First-principles data

With MACE-MPA-0+D3(BJ) (machine-learned potential), we obtain for rhombohedral BiLi₂NbO₆ (R3̄) (remark: without LO-TO splitting) an ω_max(Γ) of 730 cm-1.